First-principles data

- tetragonal titanium aluminum nitride (TiAlN2) (space group I4_1/amd), S_i diffusion, S on the N site with that N atom displaced, fastest direction, in the (001) plane, 1 bar S2, dilute limit, no compound formation: RPBE + harmonic transition-state theory on rescaled r2SCAN geometries and vibrations (remark: not checked against measurements; the small cell strains the interstitial, raising its energy; the small cell strains the saddle, raising its energy; one saddle of the network is mostly a move of host atoms, with an assumed prefactor; a lower path may have been missed) log10 permeability in atoms/(m·s) at 100 °C -98.9, log10 permeability in atoms/(m·s) at 400 °C -47.3, log10 permeability in atoms/(m·s) at 800 °C -23.2
- cubic Co (space group Fm-3m), Ar_i diffusion, spin-polarized FM, under 1 bar of Ar gas, solid solution treated as dilute, ignoring any compound phase: RPBE + harmonic transition-state theory (remark: not checked against measurements; the small cell strains the interstitial, raising its energy; the small cell strains the saddle, raising its energy) log10 permeability in atoms/(m·s) at 100 °C -135.0, log10 permeability in atoms/(m·s) at 400 °C -67.8, log10 permeability in atoms/(m·s) at 800 °C -36.6
- hexagonal niobium nitride (NbN) (space group P-6m2), Cl_i diffusion, parallel to [001], the direction of highest diffusivity, in Cl2 gas at 1 bar, treated as a dilute solid solution with no compound phases, at equilibrium Cl replaces one N and pushes it off its site: PBEsol + harmonic transition-state theory on rescaled r2SCAN geometries and vibrations (remark: not checked against measurements; the small cell strains the interstitial, raising its energy; the small cell strains the saddle, raising its energy; a lower path may have been missed; reaching this path from the most stable site may cost more) log10 permeability in atoms/(m·s) at 100 °C -132.7, log10 permeability in atoms/(m·s) at 400 °C -65.7, log10 permeability in atoms/(m·s) at 800 °C -34.6
- orthorhombic iridium silicide (IrSi) (space group Pnma), Br_i diffusion, parallel to [010], the direction of highest diffusivity, in Br2 gas at 1 bar, treated as a dilute solid solution with no compound phases, at equilibrium Br replaces one Si and pushes it off its site: RPBE + harmonic transition-state theory on rescaled r2SCAN geometries and vibrations (remark: not checked against measurements; the lowest interstitial has a host atom off its site, which may take a high barrier to reach; the small cell strains the interstitial, raising its energy; the small cell strains the saddle, raising its energy) log10 permeability in atoms/(m·s) at 100 °C -79.2, log10 permeability in atoms/(m·s) at 400 °C -36.2, log10 permeability in atoms/(m·s) at 800 °C -16.2
- orthorhombic nickel silicide (Ni2Si) (space group Pnma), S_i diffusion, parallel to [010] (fastest direction), S2 pressure of 1 bar, dilute-solution approximation, ignoring compound precipitation: PBEsol + harmonic transition-state theory on rescaled r2SCAN geometries and vibrations (remark: not checked against measurements; the small cell strains the interstitial, raising its energy; the small cell strains the saddle, raising its energy; an unconverged hop may be higher) log10 permeability in atoms/(m·s) at 100 °C -31.7, log10 permeability in atoms/(m·s) at 400 °C -10.1, log10 permeability in atoms/(m·s) at 800 °C 0.0
- tetragonal intermetallic TiAl3 (space group I4/mmm), Br_i diffusion, Br on the Al site with that Al atom displaced, fastest direction, in the (001) plane, 1 bar Br2, dilute limit, no compound formation: r2SCAN+rVV10 + harmonic transition-state theory on rescaled r2SCAN geometries and vibrations (remark: not checked against measurements; one saddle of the network is mostly a move of host atoms, with an assumed prefactor) log10 permeability in atoms/(m·s) at 100 °C -59.5, log10 permeability in atoms/(m·s) at 400 °C -25.4, log10 permeability in atoms/(m·s) at 800 °C -9.4
- cubic intermetallic Ni3Al (space group Pm-3m), N_i diffusion, p(N2) = 1 bar, dilute-solution approximation, compound formation neglected: PBEsol + harmonic transition-state theory on rescaled r2SCAN geometries and vibrations (remark: not checked against measurements; run without spin, though r2SCAN would give the crystal moments) log10 permeability in atoms/(m·s) at 800 °C 9.9
- cubic intermetallic RuAl (space group Pm-3m), I_i diffusion, I on the Al sublattice in equilibrium, displaced Al ejected, ambient 1 bar of I2, dilute-limit, compound formation neglected: r2SCAN+rVV10 + harmonic transition-state theory on rescaled r2SCAN geometries and vibrations (remark: not checked against measurements; the lowest interstitial has a host atom off its site, which may take a high barrier to reach; the small cell strains the interstitial, raising its energy; the small cell strains the saddle, raising its energy; reaching this path from the most stable site may cost more) log10 permeability in atoms/(m·s) at 100 °C -116.1, log10 permeability in atoms/(m·s) at 400 °C -56.5, log10 permeability in atoms/(m·s) at 800 °C -28.8